First-principles data

- Zr(N(CH₃)₂)4 + Al(CH₃)₃ → Zr(N(CH₃)₂)3(CH₃) + Al(N(CH₃)₂)(CH₃)₂ (gas phase): ωB97X-D3(BJ) Zr–N interatomic distance for the bond that reacts in the first reactant 2.05 Å, first-reactant Mayer bond order for the Zr–N bond that undergoes reaction 0.90, Hirshfeld charge q_Zr in reactant 1 0.67 e, length of the reacting Al–C bond in the second reactant 1.96 Å, Mayer bond order (MBO) of the reactive Al–C bond in the second reactant 1.05, net atomic charge of Al in the second reactant from Hirshfeld analysis 0.59 e